First-principles data

| Formula | Space group | System | Theory | Remark | Defect formation energy [eV] |
|---|---|---|---|---|---|
| ZnNbF6 | R-3 | neutral Nb vacancy, 32-atom cell, from the pure elements | PBEsol | - | 6.6 |
| Sr11Ca | P4/mmm, #123 | neutral Sr self-interstitial (Sr_i), supercell size: 24 atoms, chemical potential limit: Sr-rich | LDA | doubtful: it includes the strain energy of another functional's geometry | 1.1 |
| PtPd2In | P4/mmm, #123 | neutral In on the Pt site (In_Pt), supercell size: 32 atoms, reference: pure elements | PBEsol | - | -0.8 |
| TiRuIrSn | I-4m2, #119 | neutral Ru on the Ti site (Ru_Ti), supercell size: 32 atoms, reference: pure elements | r²SCAN+SOC | - | 2.8 |
| ordered ScTe0.5Se0.5 | R-3m, #166 | neutral Te self-interstitial (Te_i), supercell size: 28 atoms, reference: pure elements | PET-MAD-S 1.6 (machine-learned potential) | - | 3.5 |
| ordered CsSrP0.5As0.5 | P4mm, #99 | neutral Cs vacancy (V_Cs) (next to 1 P), supercell size: 24 atoms, reference: pure elements | vdW-DF2 | - | 1.7 |
| ZrTi2Se6 | - | neutral Ti vacancy (V_Ti) in a sheet, supercell size: 27 atoms, reference: pure elements | PBEsol | - | 5.0 |
| Tl2PdClBr3 | Amm2 | neutral Tl vacancy, 28-atom cell, from the pure elements | HSE06 | doubtful: it includes the strain energy of another functional's geometry | 2.8 |
| Sc3InAl3N7 | Cm, #8 | neutral O interstitial defect (O_i), supercell size: 42 atoms, reference: pure elements | optB86b-vdW | doubtful: it includes the strain energy of another functional's geometry | 0.0 |
| NpNi2Si2 | I4/mmm, #139 | neutral Ni vacancy (V_Ni), supercell size: 40 atoms, reference: pure elements | PBEsol | - | 1.8 |
| WMoPtAl9 | P312, #149 | neutral W on the Al site (W_Al) (site 2 of 4), supercell size: 36 atoms, reference: pure elements | HSE06 | doubtful: it includes the strain energy of another functional's geometry | 1.2 |
| HfRu3C | Pm-3m, #221 | neutral C vacancy (V_C), supercell size: 40 atoms, reference: pure elements | r²SCAN+SOC | - | 0.4 |
| Sr2CdO3 | Immm, #71 | neutral O vacancy (V_O) (site 2 of 2), supercell size: 30 atoms, reference: pure elements | SevenNet-0 (machine-learned potential) | - | 4.5 |
| Hf4ZrSe6Te4 | P3m1 | neutral O interstitial, 45-atom cell, from the pure elements | PBEsol | doubtful: it includes the strain energy of another functional's geometry | -2.5 |
| Ga3Al2B3P8 | P222, #16 | neutral Al on the B site (Al_B) (site 1 of 3), supercell size: 32 atoms, reference: pure elements | LDA | doubtful: it includes the strain energy of another functional's geometry | -1.9 |
| AlB2-type uranium diboride | - | neutral C interstitial defect (C_i), supercell size: 36 atoms, chemical potential limit: U-rich | MACE-MPA-0 (machine-learned potential) | - | 3.0 |
| Sr8Pd5Au | I-4, #82 | neutral Au self-interstitial (Au_i), supercell size: 28 atoms, reference: pure elements | rev-vdW-DF2 | doubtful: it includes the strain energy of another functional's geometry | -0.4 |
| TaRu5 | C2/c, #15 | neutral Ru on the Ta site (Ru_Ta), supercell size: 36 atoms, chemical potential limit: Ru-rich | vdW-DF3-opt1 | doubtful: it includes the strain energy of another functional's geometry | 0.4 |
| ordered In0.625Ga0.375As0.375Sb0.625 | Cm, #8 | neutral As vacancy (V_As) (site 3 of 3), supercell size: 32 atoms, reference: pure elements | vdW-DF-cx | doubtful: it includes the strain energy of another functional's geometry | 1.9 |
| V5O12 | P1, #1 | neutral Li interstitial defect (Li_i), supercell size: 34 atoms, chemical potential limit: O-rich | r2SCAN | - | -3.5 |
| In4GaAl2As7 | R3m, #160 | neutral F interstitial defect (F_i), supercell size: 42 atoms, reference: pure elements | PBEsol+D3(BJ) | doubtful: it includes the strain energy of another functional's geometry | -2.2 |
| In5AlAs6 | R3 | neutral Al-on-In antisite (site 1 of 3), 24-atom cell, from the pure elements | PET-MAD-S 1.6 (machine-learned potential) | - | -0.4 |
| Sb2STe2 | Cm, #8 | neutral Sb vacancy (V_Sb) (site 4 of 4), supercell size: 30 atoms, reference: pure elements | PET-OMAD-S+D3(BJ) (machine-learned potential) | - | 1.2 |
| MgLaSn6 | P4/mmm, #123 | neutral La vacancy (V_La), supercell size: 32 atoms, reference: pure elements | r2SCAN | - | 3.4 |